Calculations on triclinic As2I4 [#2] with DFT-r2SCAN yield a ΔEf of -0.18 eV per atom.
Calculations on hexagonal molybdenum manganese silicide Mo2Mn3Si [#194] with DFT-r2SCAN yield a density ρ of 8.22 g/cc, an E_hull (compound itself excluded from the hull) of 47 meV per atom, a cohesive energy per atom of 4.42 eV per atom and an electronic DOS g(EF) of 0.75 per eV per atom.
Calculations on trigonal MgCoIO6 [#149] (compare: mixture) with DFT (LDA) yield a DFT-LDA atomic volume of 10.19 Å³/atom and an E_f (LDA) of -1.412 eV per atom.
Calculations on monoclinic calcium zirconium iodide Ca2ZrI6 [#10] with r2SCAN+rVV10 yield a density ρ of 4.55 g/cc and a cohesive energy per atom of 3.62 eV per atom.